## non-crystalline Rh65Ti35, melted and then quenched
GGA-PBEsol results
remark: one sample is partly crystalline; a learned potential made the glass
shortest distance from Ti to the nearest Ti: 2.76 Å
shortest distance from Ti to the nearest Rh: 2.31 Å
shortest distance from Rh to the nearest Rh: 2.43 Å

## Ta4N3 (I4/mmm, no. 139), Be_{Ta} center, B1-derived structure with ordered vacancies, energetically preferred inequivalent site
r²SCAN results
Bader charge of Be: 1.44 e
magnetic moment of Be: 0 μB
relaxation volume: -3.4 Å³
shortest Be-N distance: 1.73 Å

## bare, unpassivated (100) TiN, surface Ti atom (bonded to 5 N, and to Co and C of the adsorbate; 0.3 Å above the adsorbate-free surface's top heavy atom) beside the adsorbed product of the step CoCp(CO)2 → Co(C5H5)(CO)* + CO*, surface coverage 0.86 nm⁻²
PBEsol ΔSCF on r²SCAN+rVV10 geometries results
remark: its lab check passed, but had no case like this; its calibration, in a metal, may not carry over; the product may have lower forms
core-level Ti 2p3/2 binding energy (from the Fermi level, calibrated to one measured line): 455.05 eV

## amorphous In-Ga-O with In:Ga = 2:1, In atom (bonded to 6 O at 2.12 to 2.65 Å), pristine, quenched model 8
r²SCAN results
remark: such values missed their lab check, which had only other elements; a learned potential made the glass
quadrupole coupling C_Q of ¹¹⁵In: -250 MHz
field-gradient asymmetry η: 0.52